Computed values

MnCoAs (P4/nmm), (100) facet, film thickness 9.0 Å
functional: PET-OMat-S (machine-learned potential)
γ_surf: 1.43 J/m^2